Calculated properties

Task: estimate the rev-vdW-DF2 result for a freestanding sheet of WMoS$_2$Se$_2$ in Pmc2$_1$ (2-layer stack).
Answer: cleavage energy 0.36 J/m2